Calculated properties

With PBEsol+DMFT, we obtain for Ag substituting for Ge in Fe3Ge (space group Pm-3m) (25% Ag) a long-time d-shell moment in the paramagnet (maximum over sites) of 1.645 μB and a maximum equal-time d-shell moment of 2.258 μB.
Calculations on the (110) surface of V3Cr (space group P4/mmm) (6.2 Å film) with PET-OMat-S (machine-learned potential) yield a specific surface energy of 2.64 J/m^2.